With r2SCAN, we obtain for HfTa₅Ni₆Al₆ [No. 8] (partner: sapphire(0001)) a work of adhesion on sapphire(0001) (r2SCAN) of 2.80 J/m^2.

Calculations on CaTa₄O₁₁ (10-12) grown on LaYO₃ (001) with r²SCAN+rVV10 yield a work of separation W_sep of 2.05 J/m^2, a shortest interatomic distance across the interface of 1.85 Å and a dipole-induced potential shift at the interface of 1.33 eV.

Calculations on Ca₂Bi₂O₇ [No. 227] with r2SCAN yield a crystal density of 6.50 g/cc, an energy relative to competing phases of 20 meV/atom and an atomisation energy per atom of 4.44 eV/atom.

Calculations on 1L-Sb₂Te₃/Mo (110) with r²SCAN+rVV10 with HSE06 band edges (remark: the sheet didn't stay whole; this method failed a lab check: a barrier's change between two contacts, against spectra) yield an electron barrier height of -0.343 eV and a hole barrier height of 1.08 eV.

Calculations on the BaSnO₃ (110)/cubic ZrO₂ (110) interface with r²SCAN+rVV10 with HSE06 band edges yield a valence band step from ZrO₂ to BaSnO₃ of -0.417 eV and a conduction band step from ZrO₂ to BaSnO₃ of -2.83 eV.

Calculations on Y3Ge5 on AlAs(001) with r²SCAN with HSE06 band edges (remark: this method failed a lab check: a barrier's change between two contacts on one III–V crystal; this method failed a lab check: a barrier's change between two nitrides or other such compounds on Si or Ge) yield an electron barrier height of 0.637 eV and a hole barrier height of 1.36 eV.

Calculations on Li₂Te (111) grown on CaMg₂Sb₂ (0001), fit 2 with r²SCAN+rVV10 yield a work of separation W_sep of 0.444 J/m^2, a shortest interatomic distance across the interface of 2.65 Å and a dipole-induced potential shift at the interface of -0.592 eV.

With r²SCAN+rVV10, we obtain for cubic ZnS (110) grown on SnO₂ (100) a work of separation W_sep of 0.388 J/m^2, a shortest interatomic distance across the interface of 2.03 Å and a dipole-induced potential shift at the interface of -0.374 eV.

Calculations on FeB-type HfSi [Pnma] with r2SCAN yield an energy liberated by reaction with solid Al of 0.01 eV per Al atom and a first-stage gravimetric Al uptake capacity of 39.2 %.

Calculations on Fm-3m Co2FeAl(100) on Pm-3m KMgF3(100) with r²SCAN+rVV10 (remark: this method failed a lab check: work of separation) yield a work of separation W_sep of 1.11 J/m^2.

With r2SCAN, we obtain for the (2 1 1) facet of ZnGa₆GeP₈ [No. 111] a surface energy σ of 1.02 J/m^2.

Calculations on VRh₃ (100) grown on AlGaN₂ (100) [wurtzite (11-20)] with r²SCAN+rVV10 (remark: this method failed a lab check: work of separation) yield a work of separation W_sep of 3.92 J/m^2.

Calculations on NbRu (111) grown on InF₃ (01-12), fit 2 with r²SCAN+rVV10 (remark: this method failed a lab check: work of separation) yield a work of separation W_sep of 2.02 J/m^2.

With r2SCAN, we obtain for a film of CaIr on amorphous Al₂O₃ (remark: a learned potential made the glass; this method failed a lab check: effective work function on HfO₂) an effective work function of the metal on the dielectric of 3.34 eV.

Calculations on Ar (110) grown on ZnTe (110) with r²SCAN+rVV10 yield a work of separation W_sep of 0.0876 J/m^2, a shortest interatomic distance across the interface of 3.31 Å and a dipole-induced potential shift at the interface of -0.228 eV.

With r2SCAN, we obtain for Ag on InGaAs2(001) an interface energy of 0.794 J/m^2.